Calculated properties

formula	space group	system	method	remark	result
Ga2TeSe	-	2D sheet, +1% biaxial strain in its plane	DFT-HSE06	doubtful	EA 4.22 eV
In4PbI6	Pbam	-	DFT-PBEsol	-	volume 36.5 Å³ per atom
monoclinic Pt4GeSi	C2/m	-	MACE-MPA-0 (machine-learned potential)	-	ΔHf -0.39 eV/atom
orthorhombic PTaO4	Cmmm	+1% uniaxial strain along [010]	DFT-PBEsol	without LO-TO splitting	ω_max(Γ) 795 cm⁻¹